Relaxed structures from a DFT study of Ru(CH2CHCHCH2)(CO)3 adsorbed on Ru(0001) precovered with 1.9 CH2CHCHCH2 per nm²

They can include metastable forms and reference structures, such as a clean host or a free molecule. Learned potentials proposed many of the starting structures, and made any amorphous part.

A slab (C12H18Ru100), relaxed in rev-vdW-DF2 with the first 50 atoms held:
130
Lattice="13.5531 0 0 -6.7765 11.7373 0 0 0 25" pbc="T T F"
Ru 0 1.565 6
Ru 2.711 1.565 6
Ru 5.421 1.565 6
Ru 8.132 1.565 6
Ru 10.842 1.565 6
Ru -1.355 3.912 6
Ru 1.355 3.912 6
Ru 4.066 3.912 6
Ru 6.777 3.912 6
Ru 9.487 3.912 6
Ru -2.711 6.26 6
Ru 0 6.26 6
Ru 2.711 6.26 6
Ru 5.421 6.26 6
Ru 8.132 6.26 6
Ru -4.066 8.607 6
Ru -1.355 8.607 6
Ru 1.355 8.607 6
Ru 4.066 8.607 6
Ru 6.776 8.607 6
Ru -5.421 10.955 6
Ru -2.711 10.955 6
Ru 0 10.955 6
Ru 2.711 10.955 6
Ru 5.421 10.955 6
Ru 1.355 0.782 8.138
Ru 4.066 0.782 8.138
Ru 6.777 0.782 8.138
Ru 9.487 0.782 8.138
Ru 12.198 0.782 8.138
Ru 0 3.13 8.138
Ru 2.711 3.13 8.138
Ru 5.421 3.13 8.138
Ru 8.132 3.13 8.138
Ru 10.843 3.13 8.138
Ru -1.355 5.477 8.138
Ru 1.355 5.477 8.138
Ru 4.066 5.477 8.138
Ru 6.777 5.477 8.138
Ru 9.487 5.477 8.138
Ru -2.711 7.825 8.138
Ru 0 7.825 8.138
Ru 2.711 7.825 8.138
Ru 5.421 7.825 8.138
Ru 8.132 7.825 8.138
Ru -4.066 10.172 8.138
Ru -1.355 10.172 8.138
Ru 1.355 10.172 8.138
Ru 4.066 10.172 8.138
Ru 6.777 10.172 8.138
Ru 2.702 10.957 10.237
Ru 0.002 1.564 10.272
Ru 2.713 1.571 10.264
Ru 5.425 1.562 10.256
Ru 8.129 1.568 10.275
Ru 10.843 1.566 10.263
Ru -1.352 3.91 10.279
Ru 1.352 3.91 10.277
Ru 4.06 3.914 10.268
Ru 6.786 3.914 10.26
Ru 9.481 3.911 10.287
Ru -2.714 6.25 10.274
Ru -0.003 6.261 10.265
Ru 2.712 6.264 10.29
Ru 5.416 6.27 10.274
Ru 8.136 6.262 10.279
Ru -4.078 8.611 10.258
Ru -1.354 8.601 10.275
Ru 1.364 8.605 10.288
Ru 4.078 8.611 10.259
Ru 6.776 8.605 10.281
Ru -2.717 10.946 10.28
Ru -5.43 10.956 10.281
Ru -0.013 10.951 10.298
Ru 5.427 10.95 10.272
Ru 1.357 0.786 12.336
Ru 4.034 0.802 12.314
Ru 6.771 0.785 12.334
Ru 9.526 0.773 12.326
Ru 12.227 0.796 12.325
Ru 0.001 3.125 12.345
Ru 2.671 3.109 12.326
Ru 10.875 3.128 12.33
Ru -1.318 5.441 12.33
Ru 1.335 5.449 12.332
Ru 4.058 5.451 12.333
Ru 6.75 5.496 12.346
Ru 9.503 5.468 12.349
Ru 0.017 7.798 12.323
Ru 5.45 7.835 12.336
Ru 1.351 10.18 12.339
Ru 6.787 10.184 12.332
Ru 5.411 3.139 12.375
Ru 8.174 3.112 12.413
Ru -2.7 7.787 12.388
Ru 2.711 7.767 12.442
Ru 8.104 7.809 12.368
Ru -4.099 10.223 12.355
Ru -1.345 10.193 12.395
Ru 4.075 10.178 12.401
C 5.559 4.515 14.187
C -3.988 7.233 14.182
C 2.774 10.68 14.169
C -2.749 9.43 14.295
H 1.721 10.281 14.329
C 7.022 2.455 14.444
H 6.458 5.172 14.384
H 8.588 7.77 14.389
H -3.749 9.961 14.357
C 5.723 3.1 14.486
C -2.789 8.002 14.499
C 3.631 8.31 14.489
C 3.846 9.755 14.497
H 7.005 1.365 14.641
C 8.286 3.119 14.581
H 4.66 4.991 14.621
H 9.536 6.224 14.633
C 2.363 7.654 14.597
C -1.589 10.247 14.558
H 2.847 11.688 14.615
H 4.528 7.719 14.737
H 9.126 2.515 14.936
H 1.495 8.236 14.925
H -1.787 11.261 14.92
H 4.91 2.571 14.991
H 8.283 4.135 14.986
H 2.358 6.623 14.96
H 4.713 10.129 15.05
H -1.982 7.529 15.067
H -0.751 9.755 15.068

A slab (C12H18Ru100), relaxed in rev-vdW-DF2 with the first 50 atoms held:
130
Lattice="13.5531 0 0 -6.7765 11.7373 0 0 0 25" pbc="T T F"
Ru 0 1.565 6
Ru 2.711 1.565 6
Ru 5.421 1.565 6
Ru 8.132 1.565 6
Ru 10.842 1.565 6
Ru -1.355 3.912 6
Ru 1.355 3.912 6
Ru 4.066 3.912 6
Ru 6.777 3.912 6
Ru 9.487 3.912 6
Ru -2.711 6.26 6
Ru 0 6.26 6
Ru 2.711 6.26 6
Ru 5.421 6.26 6
Ru 8.132 6.26 6
Ru -4.066 8.607 6
Ru -1.355 8.607 6
Ru 1.355 8.607 6
Ru 4.066 8.607 6
Ru 6.776 8.607 6
Ru -5.421 10.955 6
Ru -2.711 10.955 6
Ru 0 10.955 6
Ru 2.711 10.955 6
Ru 5.421 10.955 6
Ru 1.355 0.782 8.138
Ru 4.066 0.782 8.138
Ru 6.777 0.782 8.138
Ru 9.487 0.782 8.138
Ru 12.198 0.782 8.138
Ru 0 3.13 8.138
Ru 2.711 3.13 8.138
Ru 5.421 3.13 8.138
Ru 8.132 3.13 8.138
Ru 10.843 3.13 8.138
Ru -1.355 5.477 8.138
Ru 1.355 5.477 8.138
Ru 4.066 5.477 8.138
Ru 6.777 5.477 8.138
Ru 9.487 5.477 8.138
Ru -2.711 7.825 8.138
Ru 0 7.825 8.138
Ru 2.711 7.825 8.138
Ru 5.421 7.825 8.138
Ru 8.132 7.825 8.138
Ru -4.066 10.172 8.138
Ru -1.355 10.172 8.138
Ru 1.355 10.172 8.138
Ru 4.066 10.172 8.138
Ru 6.777 10.172 8.138
Ru 0.003 1.562 10.266
Ru 2.711 1.564 10.284
Ru 5.429 1.565 10.278
Ru 8.132 1.562 10.266
Ru 10.835 1.581 10.261
Ru -1.362 3.905 10.283
Ru 1.35 3.906 10.277
Ru 4.069 3.904 10.271
Ru 6.777 3.916 10.275
Ru 9.486 3.914 10.276
Ru -2.709 6.265 10.277
Ru -0.003 6.253 10.271
Ru 2.704 6.275 10.259
Ru 5.426 6.255 10.264
Ru 8.131 6.261 10.271
Ru -4.068 8.604 10.276
Ru -1.366 8.617 10.257
Ru 1.35 8.608 10.279
Ru 4.061 8.601 10.28
Ru 6.777 8.599 10.283
Ru -0.006 10.947 10.271
Ru 5.424 10.946 10.264
Ru -5.417 10.96 10.283
Ru -2.713 10.957 10.276
Ru 2.703 10.957 10.278
Ru 1.401 0.762 12.334
Ru 4.074 0.777 12.339
Ru 6.778 0.819 12.326
Ru 2.723 3.108 12.349
Ru 5.458 3.093 12.332
Ru 8.121 3.141 12.336
Ru -1.378 5.495 12.343
Ru 1.37 5.452 12.338
Ru 6.823 5.457 12.329
Ru 9.46 5.456 12.336
Ru 8.155 7.827 12.335
Ru 2.724 7.858 12.337
Ru -4.08 10.186 12.338
Ru 4.06 10.186 12.332
Ru 6.826 10.153 12.326
Ru 12.218 0.744 12.38
Ru 9.471 0.783 12.355
Ru 0.01 3.129 12.398
Ru 10.811 3.185 12.354
Ru 4.083 5.439 12.381
Ru -2.745 7.799 12.369
Ru 0.011 7.797 12.385
Ru 5.448 7.832 12.4
Ru -1.385 10.222 12.353
Ru 1.352 10.184 12.395
C 10.886 0.168 14.157
C 2.804 4.87 14.176
C -1.359 7.218 14.169
C 12.179 2.329 14.317
C 4.093 7.044 14.326
C -0.088 9.402 14.289
H -1.081 9.95 14.349
H 9.923 0.734 14.364
H 11.198 2.885 14.381
H 1.835 5.419 14.377
H 3.112 7.598 14.38
H -2.33 7.77 14.38
C 12.103 0.901 14.495
C 4.017 5.614 14.498
C -0.15 7.976 14.492
C -0.182 3.101 14.562
H 2.751 3.856 14.614
H -1.42 6.221 14.644
C 5.281 7.82 14.575
C 1.085 10.199 14.553
H 4.033 10.898 14.61
H 0.907 11.216 14.918
H 0.655 2.562 15.022
H -0.327 4.109 14.962
H 4.824 5.111 15.039
H 6.127 7.292 15.028
H 5.14 8.832 14.965
H 12.899 0.4 15.054
H 0.632 7.503 15.096
H 1.914 9.69 15.062

A slab (C12H18Ru100), relaxed in rev-vdW-DF2 with the first 50 atoms held:
130
Lattice="13.5531 0 0 -6.7765 11.7373 0 0 0 25" pbc="T T F"
Ru 0 1.565 6
Ru 2.711 1.565 6
Ru 5.421 1.565 6
Ru 8.132 1.565 6
Ru 10.842 1.565 6
Ru -1.355 3.912 6
Ru 1.355 3.912 6
Ru 4.066 3.912 6
Ru 6.777 3.912 6
Ru 9.487 3.912 6
Ru -2.711 6.26 6
Ru 0 6.26 6
Ru 2.711 6.26 6
Ru 5.421 6.26 6
Ru 8.132 6.26 6
Ru -4.066 8.607 6
Ru -1.355 8.607 6
Ru 1.355 8.607 6
Ru 4.066 8.607 6
Ru 6.776 8.607 6
Ru -5.421 10.955 6
Ru -2.711 10.955 6
Ru 0 10.955 6
Ru 2.711 10.955 6
Ru 5.421 10.955 6
Ru 1.355 0.782 8.138
Ru 4.066 0.782 8.138
Ru 6.777 0.782 8.138
Ru 9.487 0.782 8.138
Ru 12.198 0.782 8.138
Ru 0 3.13 8.138
Ru 2.711 3.13 8.138
Ru 5.421 3.13 8.138
Ru 8.132 3.13 8.138
Ru 10.843 3.13 8.138
Ru -1.355 5.477 8.138
Ru 1.355 5.477 8.138
Ru 4.066 5.477 8.138
Ru 6.777 5.477 8.138
Ru 9.487 5.477 8.138
Ru -2.711 7.825 8.138
Ru 0 7.825 8.138
Ru 2.711 7.825 8.138
Ru 5.421 7.825 8.138
Ru 8.132 7.825 8.138
Ru -4.066 10.172 8.138
Ru -1.355 10.172 8.138
Ru 1.355 10.172 8.138
Ru 4.066 10.172 8.138
Ru 6.777 10.172 8.138
Ru 5.433 1.565 10.233
Ru -0.011 1.554 10.282
Ru 2.714 1.558 10.276
Ru 8.134 1.567 10.283
Ru 10.833 1.552 10.271
Ru -1.363 3.91 10.262
Ru 1.348 3.924 10.268
Ru 4.069 3.91 10.268
Ru 6.774 3.911 10.279
Ru 9.485 3.911 10.277
Ru -2.713 6.258 10.279
Ru 0.009 6.257 10.278
Ru 2.714 6.254 10.271
Ru 5.424 6.258 10.286
Ru 8.129 6.253 10.273
Ru -4.066 8.605 10.276
Ru -1.357 8.614 10.286
Ru 1.352 8.603 10.256
Ru 4.067 8.6 10.27
Ru 6.773 8.606 10.272
Ru -5.424 10.949 10.292
Ru 5.42 10.947 10.269
Ru -2.716 10.957 10.257
Ru -0.009 10.951 10.291
Ru 2.7 10.962 10.256
Ru 1.338 0.76 12.333
Ru 6.796 0.8 12.349
Ru 9.458 0.828 12.345
Ru -0.031 3.118 12.338
Ru 5.441 3.142 12.337
Ru 8.145 3.145 12.336
Ru 10.832 3.157 12.325
Ru -1.382 5.483 12.322
Ru 4.096 5.497 12.339
Ru 6.775 5.464 12.338
Ru 9.485 5.47 12.343
Ru -2.72 7.774 12.324
Ru -0.03 7.795 12.323
Ru 2.71 7.838 12.338
Ru 5.461 7.79 12.331
Ru 8.128 7.819 12.34
Ru -4.084 10.14 12.349
Ru 1.355 10.149 12.335
Ru 6.819 10.147 12.333
Ru 4.073 0.765 12.393
Ru 12.194 0.782 12.401
Ru 2.681 3.126 12.375
Ru 1.36 5.517 12.424
Ru -1.349 10.11 12.436
Ru 4.08 10.128 12.382
C 5.35 1.253 14.176
C 1.37 2.589 14.16
C 2.803 9.534 14.181
H 6.389 0.823 14.339
H 0.341 3.037 14.338
C 4.06 11.72 14.331
H 9.846 0.519 14.389
H 1.843 10.083 14.394
C -2.393 10.651 14.44
C 4.241 0.368 14.482
C 2.49 3.454 14.486
C 2.364 4.903 14.474
C 4.014 10.289 14.496
C 12.007 0.783 14.57
H 1.388 1.571 14.593
H 5.32 2.264 14.618
C 1.143 5.638 14.591
H 2.762 8.523 14.63
C -1.159 9.942 14.597
H 3.301 5.444 14.695
H -3.325 10.093 14.651
H 11.834 1.797 14.944
H 0.244 5.117 14.932
H -1.221 8.907 14.946
H 12.859 0.272 15.035
H 3.337 3.042 15.041
H 1.216 6.664 14.962
H 4.83 9.798 15.034
H -0.302 10.494 14.993
H 3.392 0.759 15.052

A slab (C12H18Ru100), relaxed in rev-vdW-DF2 with the first 50 atoms held:
130
Lattice="13.5531 0 0 -6.7765 11.7373 0 0 0 25" pbc="T T F"
Ru 0 1.565 6
Ru 2.711 1.565 6
Ru 5.421 1.565 6
Ru 8.132 1.565 6
Ru 10.842 1.565 6
Ru -1.355 3.912 6
Ru 1.355 3.912 6
Ru 4.066 3.912 6
Ru 6.777 3.912 6
Ru 9.487 3.912 6
Ru -2.711 6.26 6
Ru 0 6.26 6
Ru 2.711 6.26 6
Ru 5.421 6.26 6
Ru 8.132 6.26 6
Ru -4.066 8.607 6
Ru -1.355 8.607 6
Ru 1.355 8.607 6
Ru 4.066 8.607 6
Ru 6.776 8.607 6
Ru -5.421 10.955 6
Ru -2.711 10.955 6
Ru 0 10.955 6
Ru 2.711 10.955 6
Ru 5.421 10.955 6
Ru 1.355 0.782 8.138
Ru 4.066 0.782 8.138
Ru 6.777 0.782 8.138
Ru 9.487 0.782 8.138
Ru 12.198 0.782 8.138
Ru 0 3.13 8.138
Ru 2.711 3.13 8.138
Ru 5.421 3.13 8.138
Ru 8.132 3.13 8.138
Ru 10.843 3.13 8.138
Ru -1.355 5.477 8.138
Ru 1.355 5.477 8.138
Ru 4.066 5.477 8.138
Ru 6.777 5.477 8.138
Ru 9.487 5.477 8.138
Ru -2.711 7.825 8.138
Ru 0 7.825 8.138
Ru 2.711 7.825 8.138
Ru 5.421 7.825 8.138
Ru 8.132 7.825 8.138
Ru -4.066 10.172 8.138
Ru -1.355 10.172 8.138
Ru 1.355 10.172 8.138
Ru 4.066 10.172 8.138
Ru 6.777 10.172 8.138
Ru 10.829 1.576 10.25
Ru 0.002 1.563 10.265
Ru 2.707 1.564 10.282
Ru 5.423 1.562 10.278
Ru 8.127 1.558 10.273
Ru -1.36 3.911 10.267
Ru 1.35 3.908 10.281
Ru 4.06 3.907 10.282
Ru 6.764 3.921 10.255
Ru 9.482 3.911 10.277
Ru -2.712 6.258 10.282
Ru -0.005 6.256 10.271
Ru 2.702 6.273 10.266
Ru 5.415 6.259 10.278
Ru 8.129 6.256 10.269
Ru -4.062 8.601 10.268
Ru -1.356 8.614 10.285
Ru 1.351 8.611 10.277
Ru 4.06 8.598 10.283
Ru 6.775 8.604 10.284
Ru 5.424 10.943 10.257
Ru -5.419 10.962 10.275
Ru -2.706 10.954 10.272
Ru -0.004 10.957 10.28
Ru 2.71 10.958 10.275
Ru 1.397 0.76 12.331
Ru 4.044 0.753 12.34
Ru 2.715 3.106 12.35
Ru 10.855 3.153 12.33
Ru -1.34 5.507 12.322
Ru 6.788 5.503 12.333
Ru -2.7 7.836 12.338
Ru -0.011 7.831 12.335
Ru 8.147 7.858 12.324
Ru 1.33 10.147 12.333
Ru -4.062 10.172 12.338
Ru -1.354 10.175 12.343
Ru 4.039 10.194 12.344
Ru 6.826 10.16 12.322
Ru 9.482 0.729 12.352
Ru 6.759 0.765 12.361
Ru 12.22 0.75 12.361
Ru 0.001 3.13 12.398
Ru 5.415 3.073 12.354
Ru 8.142 3.102 12.379
Ru 4.07 5.446 12.393
Ru 1.33 5.477 12.357
Ru 9.502 5.496 12.399
Ru 5.44 7.84 12.399
Ru 2.676 7.881 12.356
C 10.835 0.128 14.173
C 6.791 2.508 14.175
C 2.743 4.891 14.165
C 12.142 2.296 14.299
H 11.157 2.852 14.343
C 8.071 4.698 14.295
H 7.081 5.246 14.338
C 4.026 7.067 14.308
H 9.873 0.683 14.397
H 5.814 3.043 14.388
H 1.771 5.446 14.363
H 3.044 7.623 14.372
C 12.06 0.869 14.48
C 8 3.269 14.49
C 3.95 5.638 14.501
H 6.745 1.503 14.636
C -0.23 3.081 14.56
H 2.686 3.88 14.611
C 9.242 5.496 14.569
C 5.214 7.844 14.567
H 3.988 10.871 14.65
H -0.393 4.091 14.948
H 9.07 6.515 14.928
H 5.064 8.857 14.948
H 12.859 0.371 15.037
H 0.604 2.55 15.035
H 8.786 2.79 15.082
H 10.075 4.993 15.072
H 4.731 5.153 15.097
H 6.046 7.324 15.057

A slab (C19H24O3Ru101), relaxed in rev-vdW-DF2 with the first 50 atoms held:
147
Lattice="13.5531 0 0 -6.7765 11.7373 0 0 0 25" pbc="T T F"
Ru 0 1.565 6
Ru 2.711 1.565 6
Ru 5.421 1.565 6
Ru 8.132 1.565 6
Ru 10.842 1.565 6
Ru -1.355 3.912 6
Ru 1.355 3.912 6
Ru 4.066 3.912 6
Ru 6.777 3.912 6
Ru 9.487 3.912 6
Ru -2.711 6.26 6
Ru 0 6.26 6
Ru 2.711 6.26 6
Ru 5.421 6.26 6
Ru 8.132 6.26 6
Ru -4.066 8.607 6
Ru -1.355 8.607 6
Ru 1.355 8.607 6
Ru 4.066 8.607 6
Ru 6.776 8.607 6
Ru -5.421 10.955 6
Ru -2.711 10.955 6
Ru 0 10.955 6
Ru 2.711 10.955 6
Ru 5.421 10.955 6
Ru 1.355 0.782 8.138
Ru 4.066 0.782 8.138
Ru 6.777 0.782 8.138
Ru 9.487 0.782 8.138
Ru 12.198 0.782 8.138
Ru 0 3.13 8.138
Ru 2.711 3.13 8.138
Ru 5.421 3.13 8.138
Ru 8.132 3.13 8.138
Ru 10.843 3.13 8.138
Ru -1.355 5.477 8.138
Ru 1.355 5.477 8.138
Ru 4.066 5.477 8.138
Ru 6.777 5.477 8.138
Ru 9.487 5.477 8.138
Ru -2.711 7.825 8.138
Ru 0 7.825 8.138
Ru 2.711 7.825 8.138
Ru 5.421 7.825 8.138
Ru 8.132 7.825 8.138
Ru -4.066 10.172 8.138
Ru -1.355 10.172 8.138
Ru 1.355 10.172 8.138
Ru 4.066 10.172 8.138
Ru 6.777 10.172 8.138
Ru 10.835 1.575 10.249
Ru 1.351 3.9 10.245
Ru 6.784 3.914 10.25
Ru 1.356 8.6 10.237
Ru -5.429 10.959 10.224
Ru 0.012 1.552 10.303
Ru 2.697 1.551 10.288
Ru 5.432 1.553 10.286
Ru 8.124 1.559 10.288
Ru -1.358 3.921 10.278
Ru 4.061 3.924 10.271
Ru 9.484 3.923 10.258
Ru -2.703 6.261 10.284
Ru 0.005 6.262 10.284
Ru 2.725 6.266 10.278
Ru 5.432 6.256 10.276
Ru 8.122 6.269 10.274
Ru -4.072 8.616 10.287
Ru -1.369 8.607 10.283
Ru 4.065 8.608 10.259
Ru 6.778 8.593 10.272
Ru 0.011 10.948 10.263
Ru -2.724 10.96 10.271
Ru 2.699 10.972 10.261
Ru 5.416 10.966 10.265
Ru 4.051 0.824 12.318
Ru 9.498 0.773 12.33
Ru 0.023 3.135 12.322
Ru 2.776 3.148 12.337
Ru 5.408 3.102 12.299
Ru 8.11 3.144 12.319
Ru 10.83 3.128 12.321
Ru -2.687 7.829 12.329
Ru 0 7.85 12.337
Ru 2.759 7.86 12.316
Ru -1.372 10.18 12.328
Ru 4.057 10.169 12.299
Ru 6.759 10.216 12.332
Ru 6.746 0.799 12.419
Ru 12.182 0.805 12.441
Ru 6.738 5.421 12.42
Ru -1.334 5.489 12.39
Ru 1.377 5.498 12.366
Ru 4.06 5.476 12.358
Ru 9.493 5.512 12.41
Ru 5.378 7.834 12.405
Ru 8.147 7.806 12.405
Ru 1.4 10.152 12.426
Ru 1.377 0.808 12.492
Ru -4.021 10.172 12.506
C 6.699 8.634 13.695
C 10.878 1.522 14.088
C 2.768 4.678 14.193
H 10.719 2.626 14.3
C 0.253 4.708 14.327
C 1.097 8.927 14.256
C -0.177 11.109 14.317
H 9.96 0.966 14.423
H 0.294 3.587 14.378
C 7.83 4.591 14.39
C 9.367 6.606 14.381
H 0.131 8.366 14.4
C -3.833 9.963 14.413
H -1.132 10.512 14.375
C 1.725 0.934 14.543
H 7.817 3.484 14.518
H 2.786 3.597 14.483
C 9.146 5.192 14.508
C -1.033 5.335 14.542
C 1.511 5.368 14.488
C 1.042 10.351 14.522
C 6.477 0.774 14.594
C 12.154 1.077 14.639
H 3.656 5.178 14.628
C 6.577 5.26 14.583
H 8.518 7.27 14.609
Ru -5.768 10.858 14.558
H 1.947 8.393 14.705
H -3.247 7.008 14.779
H 5.494 1.14 14.909
H 5.747 4.622 14.903
O 6.905 8.851 14.924
H -0.746 1.888 14.976
H 9.919 4.565 14.953
H -1.784 4.685 14.999
H -1 6.327 15.011
H 1.536 6.319 15.026
H 7.316 1.252 15.112
H 6.583 6.249 15.051
H 4.966 10.714 15.062
H 1.846 10.812 15.104
C 5.63 11.556 15.296
O 2.127 1.714 15.361
O -3.31 9.656 15.44
C 6.59 11.417 16.311
H 0.255 0.568 16.769
H 6.591 10.505 16.912

A slab (C19H24O3Ru101), relaxed in rev-vdW-DF2 with the first 50 atoms held:
147
Lattice="13.5531 0 0 -6.7765 11.7373 0 0 0 25" pbc="T T F"
Ru 0 1.565 6
Ru 2.711 1.565 6
Ru 5.421 1.565 6
Ru 8.132 1.565 6
Ru 10.842 1.565 6
Ru -1.355 3.912 6
Ru 1.355 3.912 6
Ru 4.066 3.912 6
Ru 6.777 3.912 6
Ru 9.487 3.912 6
Ru -2.711 6.26 6
Ru 0 6.26 6
Ru 2.711 6.26 6
Ru 5.421 6.26 6
Ru 8.132 6.26 6
Ru -4.066 8.607 6
Ru -1.355 8.607 6
Ru 1.355 8.607 6
Ru 4.066 8.607 6
Ru 6.776 8.607 6
Ru -5.421 10.955 6
Ru -2.711 10.955 6
Ru 0 10.955 6
Ru 2.711 10.955 6
Ru 5.421 10.955 6
Ru 1.355 0.782 8.138
Ru 4.066 0.782 8.138
Ru 6.777 0.782 8.138
Ru 9.487 0.782 8.138
Ru 12.198 0.782 8.138
Ru 0 3.13 8.138
Ru 2.711 3.13 8.138
Ru 5.421 3.13 8.138
Ru 8.132 3.13 8.138
Ru 10.843 3.13 8.138
Ru -1.355 5.477 8.138
Ru 1.355 5.477 8.138
Ru 4.066 5.477 8.138
Ru 6.777 5.477 8.138
Ru 9.487 5.477 8.138
Ru -2.711 7.825 8.138
Ru 0 7.825 8.138
Ru 2.711 7.825 8.138
Ru 5.421 7.825 8.138
Ru 8.132 7.825 8.138
Ru -4.066 10.172 8.138
Ru -1.355 10.172 8.138
Ru 1.355 10.172 8.138
Ru 4.066 10.172 8.138
Ru 6.777 10.172 8.138
Ru 1.346 3.907 10.245
Ru 6.786 3.903 10.246
Ru -5.427 10.956 10.225
Ru 0.007 1.557 10.301
Ru 2.701 1.554 10.303
Ru 5.419 1.569 10.27
Ru 8.129 1.568 10.268
Ru 10.832 1.57 10.251
Ru -1.355 3.917 10.278
Ru 4.077 3.909 10.292
Ru 9.488 3.924 10.275
Ru -2.72 6.253 10.279
Ru 0.003 6.267 10.259
Ru 2.708 6.263 10.259
Ru 5.416 6.259 10.254
Ru 8.13 6.261 10.256
Ru -4.068 8.623 10.282
Ru -1.352 8.619 10.272
Ru 1.366 8.604 10.28
Ru 4.054 8.604 10.268
Ru 6.777 8.597 10.269
Ru -2.727 10.963 10.269
Ru 0.007 10.951 10.279
Ru 2.696 10.962 10.26
Ru 5.42 10.966 10.27
Ru 9.499 0.749 12.347
Ru 4.074 0.787 12.337
Ru 2.704 3.147 12.321
Ru 10.825 3.119 12.311
Ru 0.026 3.152 12.33
Ru 8.119 3.155 12.319
Ru 4.115 5.515 12.334
Ru 6.771 5.467 12.295
Ru -2.668 7.853 12.31
Ru 0.009 7.863 12.317
Ru -1.323 10.184 12.337
Ru 1.381 10.152 12.322
Ru 4.046 10.176 12.303
Ru 6.772 10.207 12.331
Ru 6.786 0.766 12.383
Ru 12.194 0.803 12.437
Ru 5.425 3.168 12.407
Ru -1.39 5.51 12.414
Ru 1.35 5.479 12.393
Ru 5.445 7.839 12.378
Ru 8.16 7.786 12.385
Ru 2.77 7.855 12.437
Ru 1.391 0.808 12.499
Ru 9.457 5.481 12.463
Ru -4.03 10.156 12.498
C 6.747 8.58 13.71
C 10.892 1.485 14.097
C 5.55 0.157 14.206
C 1.607 4.274 14.229
C -1.582 6.927 14.163
H 10.723 2.577 14.309
C 2.895 6.457 14.324
H -2.392 7.704 14.309
H 4.551 0.614 14.427
H 9.99 0.899 14.431
H 2.552 3.696 14.388
H 3.86 5.875 14.38
C -3.858 9.918 14.406
C 1.79 0.897 14.531
C 6.704 0.984 14.507
C 6.622 2.426 14.472
C -1.99 5.583 14.523
C 1.671 5.696 14.492
Ru -5.752 10.837 14.548
C 12.178 1.057 14.637
C 5.409 3.186 14.58
C 10.143 5.231 14.579
C 9.042 6.143 14.55
H -0.665 7.333 14.621
C 2.995 7.857 14.62
H -1.2 10.864 14.609
H 7.571 2.958 14.671
H 0.762 3.737 14.687
H 9.199 7.202 14.777
H 5.532 4.212 14.943
H 8.088 5.772 14.938
O 6.966 8.808 14.929
H 7.577 0.529 14.983
H -0.722 1.878 14.956
H 4.532 2.677 14.991
H 9.929 4.235 14.977
H 3.963 8.236 14.953
H -1.309 4.96 15.114
H 0.871 6.16 15.074
H 2.13 8.332 15.095
H 4.983 10.705 15.08
C 5.657 11.542 15.302
O 2.286 1.602 15.368
O -3.327 9.591 15.426
C 6.621 11.404 16.311
H 0.297 0.554 16.76
H 6.624 10.494 16.916
